Computed values

cassiterite (SnO2); LDA (remark: doubtful: it includes the strain energy of another functional's geometry); enthalpy of formation: -2.0 eV/atom [measured: formation enthalpy -580.7 kJ/mol (tetragonal, 298 K)]
As2S3, neutral vacancy on the S sublattice (V_S) (site 1 of 6) in a sheet, in the sulfur-rich limit, using a cell of 20 atoms; PET-MAD-S 1.6 (machine-learned potential); formation enthalpy: 0.7 eV
Ti, thin film exposing the (0001) face, thickness of about 12 Å, with substitution of the outermost Ti by Ta; r2SCAN; DOS near E_F (about ±0.2 eV): 1.501 states/eV per atom
Na4AgCl5 in C2/m, Se on the Cl site (Se_Cl) (site 3 of 3), sublattice concentration 1/15; HSE06@PBE; calculated widest band gap in the vicinity of the Fermi level: 2.587 eV; calculated energy gap between occupied and unoccupied states: 0.831 eV; net spin magnetization integrated over the cell: 1 Bohr magnetons; maximum site-projected spin moment: 0.165 Bohr magnetons